First-principles data

compound; symmetry; case; method; remark; result
β-ZrF4(100); -; ligand transfer F* + SiCl3(CH3) → Cl* + SiFCl2(CH3), which hands Cl to a top Zr atom (originally bonded to 6 F), 1.54 nm² cell; rev-vdW-DF2//r2SCAN+rVV10; r2SCAN+rVV10 missed its lab check on barriers; "activation barrier (from the adsorbed state) 0.82 eV; transition-state energy (relative to the separated reactants) 0.32 eV; reverse barrier (from the adsorbed products) 0.80 eV; overall barrier (largest rise from any state to a later one, desorption included) 0.82 eV"
hafnium–oxygen bond rupture by the combined action of HF and H3O⁺ in water for the Hf(OSiH3)2(OH)–OSiH3 cluster representing hafnium silicate; -; 3 further explicit waters, etchant at 1 mol/L, its parts already together, a second alternative to the lowest path found, a path on which the metal first binds the new group; LC-ωPBE-D3(BJ)/SMD//B3LYP-D4; "this method missed its lab check; the metal has fewer neighbors than in many solids, so may react far more easily than its film; the metal may hold too few waters; ωB97M-V's barriers on metals are below measured ones; forms with a further bridge, which can be much lower, were left out"; Gibbs energy barrier at 25 °C (largest rise from the reactants or any minimum reached first) 38.3 kJ/mol
alpha-quartz SiO2; P3221; F on O's site next to a vacancy of O, net spin 1 μB at charge 0 and 0 μB at charge -1, in a metastable form at charge 0; HSE; "it has rearranged away from the named sites; one vibration describes it poorly; such barriers missed their lab check, and real ones can be far lower"; "classical capture barrier from the configuration-coordinate curves (electron capture at charge 0) 0.01 eV; Marcus capture barrier (electron capture at charge 0) 0.04 eV; Marcus capture barrier (hole capture at charge -1) 0.18 eV"
splitting of surface-bound Ta(CH3O)5(NH3) into surface-bound Ta(CH3O)4(NH3) and CH3O on the nitrogen-terminated (10-11) face of the epsilon phase of TaN; -; -; rev-vdW-DF2; "this method missed its lab check; the barrier may be too low, as DFT didn't follow the whole path"; activation barrier from the adsorbed reactant 0.02 eV